Relaxed structures from a DFT study of Be on Si's site next to F on C's site in SiC (P63mc)

They can include metastable forms and reference structures, such as a clean host or a free molecule. Learned potentials proposed many of the starting structures, and made any amorphous part.

A periodic cell (BeC79FSi79, charge -1), relaxed in r2SCAN:
160
Lattice="-6.1558 10.6621 0 7.6947 -2.6655 -10.0771 -12.3115 -5.3311 0" pbc="T T T"
Si -4.617 -2.659 -10.068
Si -1.525 -2.675 -10.05
Si 1.545 -2.675 -10.076
Si -3.102 0.013 -10.072
Si -1.541 2.66 -10.066
Si 0.015 -0.01 -10.049
C -6.169 -5.314 -8.214
C -3.072 -5.323 -8.208
C -7.702 -2.656 -8.193
C -4.621 -2.663 -8.179
C -1.534 -2.67 -8.168
C 1.536 -2.667 -8.188
C 4.6 -2.659 -8.213
C -9.241 0.008 -8.187
C -6.16 0.002 -8.188
C -3.08 0.001 -8.17
C 0.005 -0.005 -8.168
C 3.075 0.003 -8.19
C -10.785 2.674 -8.2
C -7.701 2.666 -8.186
C -4.62 2.666 -8.186
C -1.542 2.668 -8.174
C 1.534 2.669 -8.188
C -6.156 5.329 -8.185
C -3.078 5.328 -8.189
C -0.006 5.321 -8.211
Si -4.627 -6.183 -7.61
Si -3.082 -3.555 -7.551
Si -6.165 -3.542 -7.558
Si -7.696 -0.879 -7.559
Si -4.622 -0.884 -7.552
Si 4.613 -0.884 -7.562
Si -9.241 1.784 -7.568
Si -6.156 1.775 -7.558
Si -3.085 1.777 -7.55
Si -0.003 1.778 -7.55
Si 3.075 1.782 -7.558
Si -7.697 4.442 -7.56
Si -4.617 4.436 -7.557
Si -1.541 4.444 -7.551
Si 1.534 4.447 -7.56
Si -3.086 7.105 -7.56
Si -0.035 7.098 -7.611
Si 0.001 -3.559 -7.548
Si -1.544 -0.888 -7.547
Si 1.541 -0.892 -7.548
C -7.707 -6.211 -5.673
C -3.086 -3.571 -5.652
C -9.241 -3.546 -5.664
C -6.17 -3.54 -5.672
C -10.777 -0.877 -5.663
C -7.706 -0.872 -5.661
C -4.618 -0.891 -5.655
C -1.543 -0.895 -5.653
C 1.534 -0.889 -5.658
C -12.367 1.773 -5.744
C -6.166 1.777 -5.658
C -3.077 1.782 -5.653
C -0.002 1.78 -5.657
C -7.701 4.438 -5.662
C -4.617 4.443 -5.659
C -10.796 4.493 -5.742
C -1.531 4.458 -5.651
C -6.163 7.102 -5.657
C -3.094 7.111 -5.674
C -9.279 1.805 -5.634
Si -10.869 2.722 -5.299
Si -6.184 -5.312 -5.011
Si -10.775 -2.657 -5.036
Si -7.701 -2.655 -5.035
Si -4.625 -2.674 -5.031
Si -1.549 -2.679 -5.033
Si -12.3 0.033 -5.033
Si -9.245 0.007 -5.025
Si -6.155 -0.003 -5.035
Si -3.078 0 -5.035
Si -0.004 -0.002 -5.036
Si 3.073 0.005 -5.034
Si -7.7 2.67 -5.023
Si -4.618 2.667 -5.034
Si -1.536 2.679 -5.033
Si -9.252 5.302 -5.034
Si -6.158 5.325 -5.035
Si -3.077 5.342 -5.032
Si -4.625 7.994 -5.034
Si -1.569 8.013 -5.013
F -11.31 2.968 -3.718
C -9.25 -5.321 -3.151
C -13.907 2.683 -3.16
C -12.347 5.362 -3.158
C -7.699 -2.659 -3.149
C -4.607 -2.692 -3.146
C -10.771 -2.65 -3.149
C -9.19 -0.017 -3.144
C -6.127 -0.021 -3.148
C -3.065 0 -3.147
C -0.008 -0.004 -3.149
C -12.237 0.108 -3.139
C -7.645 2.633 -3.14
C -4.598 2.662 -3.147
C -1.516 2.698 -3.147
C -9.282 5.208 -3.141
C -6.158 5.316 -3.147
C -3.064 5.339 -3.146
C -7.716 7.961 -3.147
C -4.644 7.997 -3.149
Si -10.776 -4.438 -2.524
Si -7.687 -4.447 -2.531
Si -9.22 -1.78 -2.517
Si -6.144 -1.801 -2.521
Si -3.084 -1.792 -2.524
Si -12.282 -1.714 -2.522
Si -7.652 0.861 -2.515
Si -4.602 0.884 -2.521
Si -1.529 0.903 -2.524
Si -13.828 0.958 -2.524
Si -15.394 3.549 -2.533
Si -6.136 3.544 -2.513
Si -3.066 3.57 -2.524
Be -12.581 3.706 -2.475
Si -10.814 6.158 -2.523
Si -7.728 6.16 -2.522
Si -4.615 6.222 -2.522
Si -6.173 8.869 -2.523
Si -10.615 0.961 -2.417
Si -9.21 3.38 -2.416
C -10.774 -4.438 -0.628
C -12.305 -1.764 -0.629
C -9.222 -1.778 -0.623
C -6.15 -1.786 -0.622
C -13.843 0.895 -0.623
C -10.753 0.875 -0.556
C -7.685 0.881 -0.616
C -4.617 0.889 -0.629
C -1.54 0.896 -0.631
C -12.298 3.544 -0.646
C -9.21 3.543 -0.554
C -6.149 3.549 -0.618
C -15.391 3.555 -0.627
C -3.079 3.562 -0.63
C -13.849 6.214 -0.624
C -10.77 6.205 -0.622
C -7.7 6.205 -0.63
C -4.619 6.223 -0.624
C -9.235 8.881 -0.629
C -6.161 8.883 -0.628
Si -10.766 -2.658 -0.014
Si -7.689 -2.679 -0.001
Si -15.383 0.012 -0.007
Si -3.082 0 -0.016
Si -0.002 0.002 -0.016
Si -16.925 2.671 -0.006
Si -13.819 2.682 -0.023
Si -4.611 2.667 -0.001
Si -1.541 2.679 -0.019
Si -15.387 5.328 -0.01
Si -12.308 5.291 -0.021
Si -6.156 5.329 -0.002
Si -10.771 7.979 -0.005
Si -7.699 7.984 -0.018
